DFT results

Formula & Case & Functional & Remark & Result \\
\hline
ZrO$_2$:Co (Pca2₁, 9.38% cation-site substitution, 4.69% of O sites vacant for charge balance) & stress-free, one quasi-random Zr29Co3O61 cell, single domain, axis 1 the long one and 3 along the polarization as counted from fluorite & r2SCAN meta-GGA & not checked against measurements & piezoelectric tensor element e33 -0.65 C/m²; piezoelectric tensor element e31 -0.75 C/m²; piezoelectric tensor element e32 -1.15 C/m²; piezoelectric tensor element e15 -0.09 C/m²; piezoelectric tensor element e24 0.61 C/m² \\
amorphous InGaZnO4 & O atom (neighbours Ga at 1.91 Å (which has 4 O), Zn at 2.09 Å (5 O), Zn at 2.12 Å (4 O), In at 2.17 Å (5 O); 2.63 Å from the defect) at an O vacancy holding one H (charge +1; as H on metal; the missing O was bonded to 2 In and 2 Zn; nearest metals In at 2.0 Å, Zn at 2.2 Å, Zn at 2.2 Å, In at 2.6 Å and Zn at 3.2 Å) & LAK ΔSCF on r2SCAN geometries & not checked against measurements; a learned potential made the glass; without the cell's charged background, about 0.2 eV higher per unit of positive charge & oxygen 1s core-level binding energy minus its mean value in the film without defects 0.47 eV \\